## tetragonal TiAlN2 (space group I41/amd, no. 141), Cl interstitial (Cl_{i}), Cl replaces N and the displaced N goes off-lattice (lowest-energy site), neighbours 3 Al/3 Ti/5 N
DFT (r2SCAN) results
shortest chlorine-aluminum distance: 2.26 angstrom
shortest chlorine-titanium distance: 2.31 angstrom
shortest chlorine-nitrogen distance: 2.79 angstrom
Cl–vacancy distance (vacancy on the nearest ideal N site): 0.08 angstrom